Calculated properties

PBE0-D3(BJ) gives gaseous Mo(CO)5(PMe3) a permanent dipole moment of 5.63 D, a HOMO eigenvalue of -6.41 eV, a theoretical HOMO-LUMO energy gap of 5.07 eV, a zero-point vibrational energy of 410.7 kJ mol⁻¹, a standard absolute molar entropy, 298 K of 604 J/(mol K) and a harmonic wavenumber of the strongest infrared band of 2051 1/cm. r²SCAN+rVV10 predicts that the etch step *OH + *OH → *O + H2O(g) (H2O forming from OH and a neighbouring OH; once the site has reacted with 2 HF) on clean MgO(100) surface (periodic slab with a lateral area of 1.41 nm²) (remark: not checked against measurements; a better way to the gas may need less) has a desorption energy of the gas-phase product of 1.57 eV. PBEsol ΔSCF on r²SCAN+rVV10 geometries predicts that an O atom (in Cl2HMoO2; bonded to Mo) of the adsorbed product of the step O-MoOCl3* + H2O → O-MoOCl2(OH)* + HCl (earlier: MoOCl4 binds at O-H and loses Cl as HCl) on OH-terminated α-cristobalite SiO2(101) bearing 4.9 single Si–OH groups per square nanometer (coverage 0.61 × 10¹⁴ cm⁻²) (remark: not checked against measurements; the product may have lower forms) has a ΔBE(O 1s) vs. O bonded to Mo in MoOCl4(g) of -1.48 eV. DFT (r2SCAN) predicts that a Ga atom (bonded to 4 O; to 5 O without the defect; 2.10 Å from the defect) at an O vacancy (charge 0; the missing O was bonded to 2 Ga and 1 Zn; nearest metals Ga at 1.4 Å, Zn at 1.4 Å, Ga at 2.1 Å, Zn at 3.5 Å and Zn at 3.6 Å) in amorphous InGaZnO4 cooled from the melt at 3 K/ps (remark: not checked against measurements; a learned potential made the glass; with the core hole its sign may differ) has an initial-state chemical shift of the Ga 1s binding energy from its mean in the defect-free film of 0.13 eV and an initial-state gallium 1s core-electron binding energy minus that of the same atom without the defect of 0.19 eV. r²SCAN + Boltzmann transport with a constant mean free path predicts that Mo3Cu2Se4 in P-1 (structure optimized with r2SCAN, axes chosen so that c > b > a) (remark: this method missed its lab check; the mean Hall coefficient's sign depends on the scattering that is assumed; the bands' parts of the mean Hall coefficient nearly cancel, so unequal scattering could change even its sign; so anisotropic that a polycrystal's value can lie far from the mean) has an orientation-averaged normal Hall coefficient at 295 K (low field, negative for n-type conduction) of 10.8 ×10⁻¹⁰ m³/C. a mean-field microkinetic model on r²SCAN+rVV10//rev-vdW-DF2 (worse than guessing on published processes) predicts that thermal ALD of Ir on Ir(211) using sequential pulses of CpIr(CO)2, O2 and H2 (doses: 10 Pa for 2 s then 100 Pa for 10 s then 100 Pa for 10 s, with 5 s purges) (remark: this model missed its lab check; every site acts as a step edge in the model; the precursor already loosens a ligand as it lands; the model has no sink for the precursor's carbon, so any that stays limits growth; self-limited growth, with solid C favoured; may be a numerical spike) has a net number of Ir atoms deposited per unit area per cycle at 100 °C of 0.48 atoms/nm². DFT (r2SCAN) predicts that the β-Sn (212) twin boundary (remark: not checked against measurements; r2SCAN puts another bulk phase lower; may depend on the cell's size; the boundary is a wide layer) has a work of separation W_sep to relaxed, clean crystal surfaces of 0.72 J m-2. r²SCAN-D4//ωB97X-D3(BJ) predicts that the formation of the CF3⁺/TiCl3⁻ ion pair in electron collisions with free Ti(CF3)Cl3 molecules (remark: not checked against measurements) has a thermodynamic threshold energy at 0 K of 9.40 eV.